First-principles data

When a random solid solution of YN0.733S0.267 in Fm-3m, no. 225 is calculated with r2SCAN, the E_form is -1.98 eV/atom.
We ran r²SCAN with HSE06 band edges on As vacancy in AuGeAs in C2 (in the growth that favours it most) (remark: further charges may be stable) and found that its formation energy at the VBM for charge state +1 is 1.51 eV and its formation energy at the VBM for charge state 0 is 1.96 eV.
When a small electron polaron in CdCsH5Rb2 in I4/mcm, no. 140 is calculated with r2SCAN (remark: no self-trapped carrier was found), the self-trapping energy is 0.00 eV.
When V_{O} in B3O6Y in Ibam, no. 72 (16k site at (0.15, 0.4, 0.15), growth conditions most favorable to the defect) is calculated with r²SCAN with HSE06 band edges, the formation energy at the VBM for charge state +2 is -5.04 eV, the formation energy at the VBM for charge state +1 is -0.73 eV, the formation energy at the VBM for charge state 0 is 1.79 eV, the formation energy at the VBM for charge state -1 is 7.78 eV and the formation energy at the VBM for charge state -2 is 14.13 eV.
When a (10-2)-oriented CsLaO8S2 surface in P2_1/c, no. 14 (2 O termination above O) is calculated with r2SCAN, the calculated energy gap at the surface is 4.96 eV.
When neutral V_{Ag} in Ag3AsS4 in I-42m, no. 121 (Wyckoff 4d, x = 0, y = 0.5, z = 0.25, silver-rich growth conditions) is calculated with r2SCAN, the defect formation enthalpy ΔHf is 0.77 eV.
We ran r²SCAN with HSE06 band edges on Ni_{Ti} in rutile (O2Ti) (remark: further charges may be stable) and found that its zero-phonon line for electron capture in charge state -1 is 2.19 eV, its reorganization energy for electron capture by the q = -1 defect is 0.94 eV, its average phonon energy ⟨ħω⟩ for electron trapping at a defect of charge -1 is 73 meV, its Huang–Rhys factor (lower bound) for electron capture in the -1 charge state is 13.0, its classical ΔEb for nonradiative electron capture at charge -1 is 0.41 eV and its PL band maximum ħω_max for radiative capture of a CBM electron in charge state -1 is 1.24 eV.
When Br vacancy in CsCdBr3 in P63/mmc is calculated with r²SCAN+rVV10 with HSE06 band edges (remark: further charges may be stable), the zero-phonon line for hole capture in charge state -1 is 2.84 eV, the relaxation energy for hole capture in charge state -1 is 1.02 eV, the mean phonon energy of the q → q + 1 hole-capture transition with q = -1 is 14 meV, the lower bound on the HR factor for hole capture at charge -1 is 74.4, the classical hole capture barrier (q = -1) is 0.80 eV and the emission peak energy for radiative hole capture in charge state -1 is 1.81 eV.
We ran DD-RSH-CAM on H_{i} in AgKO in I4/mmm, no. 139 and found that its ε(+1/0) − Ev is 3.37 eV, its donor ionization energy (+1/0) is 0.89 eV, its acceptor ionization energy (0/-1) is 3.59 eV and its Ec − ε(0/-1) is 0.66 eV.
When N_{Se} in AgBaFSe in P4/nmm, no. 129 (at the allowed chemical potentials that minimize its formation energy) is calculated with r²SCAN with HSE06 band edges, the E_form (EF at midgap) is 4.71 eV.
We ran r²SCAN+rVV10 with HSE06 band edges on Cl_{Se} in Rb2Se2 in P-62m, no. 189 (Wyckoff position 4h (1/3, 2/3, 0.2)) and found that its acceptor ionization energy (0/-1) is 1.04 eV and its Ec − ε(0/-1) is 0.83 eV.
When a (100)-oriented As7In8P surface in F-43m, no. 216 (half a plane of In termination above As3P, from the bulk band edges) is calculated with HSE06, the IP is 4.89 eV.
We ran DD-RSH-CAM on S vacancy in Cu2MgSiS4 in I-42m and found that its ε(+2/0) − Ev is 0.96 eV, its Ec − ε(+2/0) is 2.78 eV, its acceptor ionization energy (0/-1) is 2.94 eV, its Ec − ε(0/-1) is 0.80 eV, its ε(-1/-2) − Ev is 3.28 eV and its Ec − ε(-1/-2) is 0.47 eV.
When Se_{S} in IrSSb in Pbca, no. 61 (at the allowed chemical potentials that minimize its formation energy) is calculated with r²SCAN with HSE06 band edges, the formation energy at the VBM for charge state 0 is 0.11 eV.
We ran HSE06 on the (V_{O}–V_{O}) defect complex in m-O2Zr and found that its total spin moment for q = +4 is 0 Bohr magnetons, its total spin moment for q = +3 is 1 Bohr magnetons, its total spin moment for q = +1 is 1 Bohr magnetons, its total spin moment for q = 0 is 0 Bohr magnetons and its total spin moment for q = -1 is 1 Bohr magnetons.
We ran r²SCAN+rVV10 on a (100)-oriented InP3Sr3 surface in Pnma, no. 62 (P termination above Sr, from the bulk band edges) and found that its electron affinity (EA) is 2.15 eV.
We ran r2SCAN on the (110) surface of BaIrO3 in C2/c (ending in half a plane of Ba2Ir2 over O) and found that its workfunction is 3.54 eV.
When Li on Zn's site in CsTmZnSe3 in Cmcm (in the growth that favours it most) is calculated with r²SCAN+rVV10 with HSE06 band edges (remark: further charges may be stable), the E_form (EF at midgap) is -0.53 eV.
When C_{P} in P8Sr5 in C2/m, no. 12 (Wyckoff position 4i (0.29, 0, 0.74)) is calculated with r²SCAN+rVV10 with HSE06 band edges, the zero-phonon line for electron capture in charge state 0 is 1.26 eV, the reorganization energy for electron capture by the q = 0 defect is 0.48 eV, the average phonon energy ⟨ħω⟩ for electron trapping at a defect of charge 0 is 34 meV, the Huang–Rhys factor (lower bound) for electron capture in the 0 charge state is 13.9, the classical ΔEb for nonradiative electron capture at charge 0 is 0.32 eV and the PL band maximum ħω_max for radiative capture of a CBM electron in charge state 0 is 0.78 eV.
When a (110)-oriented foordite Nb2O6Sn surface (O termination above Sn, half a plane of O, Nb, 2 O and O) is calculated with r2SCAN, the specific surface energy is 0.76 J m⁻².
When the (Ta_{Hf}–Sn_{Hf}) defect complex in baddeleyite-type HfO2 is calculated with PBE0 (remark: some electrons of Sn_Hf–Ta_Hf(-2) may be the host's own), the ε(-1/-2) − Ev is 5.38 eV.
We ran HSE06 on the (Si_{Ga}–C_{N}) defect complex in GaN and found that its complex binding energy (> 0 is attractive) for C_{N}^{0} + Si_{Ga}^{+1} -> (C_{N}-Si_{Ga})^{+1} is 0.19 eV and its complex binding energy (> 0 is attractive) for C_{N}^{-1} + Si_{Ga}^{+1} -> (C_{N}-Si_{Ga})^{0} is 0.76 eV.
We ran r2SCAN on a (0001)-oriented CN3O3Sc8 surface in R-3m, no. 166 (Sc termination above 3 N) and found that its workfunction is 1.38 eV.
We ran r²SCAN with HSE06 band edges on Sb_{Ge} in CdCu2GeSSe3 in Cm, no. 8 (at the allowed chemical potentials that minimize its formation energy) and found that its formation energy at the VBM for charge state +1 is 0.54 eV, its formation energy at the VBM for charge state 0 is 1.31 eV and its formation energy at the VBM for charge state -1 is 2.49 eV.
When Te_{Sb} in wurtzite AlSb (at the allowed chemical potentials that minimize its formation energy) is calculated with r²SCAN+rVV10 with HSE06 band edges, the formation energy at the VBM for charge state +1 is -0.28 eV and the formation energy at the VBM for charge state -1 is 2.72 eV.
When K_{Ba} in rock-salt BaS is calculated with r²SCAN+rVV10 with HSE06 band edges (remark: further charges may be stable), the acceptor ionization energy (0/-1) is 0.48 eV and the Ec − ε(0/-1) is 2.64 eV.
When S_{N} in B1 NY (at the allowed chemical potentials that minimize its formation energy) is calculated with r²SCAN with HSE06 band edges (remark: further charges may be stable), the formation energy at the VBM for charge state +1 is -0.68 eV and the formation energy at the VBM for charge state 0 is 0.41 eV.
We ran r2SCAN on a (100)-oriented AsGa4P3 surface in P-43m, no. 215 (half a plane of Ga termination above 2 P, from the bulk band edges) and found that its IP is 5.02 eV.
We ran r²SCAN+rVV10 on the (0001) facet of tungstenite (S2W) in P6_3/mmc, no. 194 (S termination above W) and found that its cleavage energy is 22.4 meV/Å² and its direction-averaged surface stress (tensile positive) is 0.1 N/m.
We ran r²SCAN with HSE06 band edges on C_{O} in OZn in F-43m, no. 216 and found that its spectral width of the emission at room temperature (h⁺ capture, initial q = 0) is 0.41 eV.
We ran r²SCAN on a learned potential's paths on V_{Zr} migration in hexagonal PRuZr (path: the easiest) and found that its Em is 3.26 eV.
When the (Al_{Si}–Al_{Si}) defect complex in HfO4Si in I4_1/amd, no. 141 is calculated with HSE06 (remark: the host may rearrange around Al_Si–Al_Si(+2)), the total spin moment for q = +2 is 2 Bohr magnetons.